DFT results

crystal & symmetry & functional & heat of formation [eV atom⁻¹] \\
\hline
Ga2AlN2P & Imm2 & GAM & -0.14 \\
Ag8Pb & I4/mmm & LDA & 0.04 \\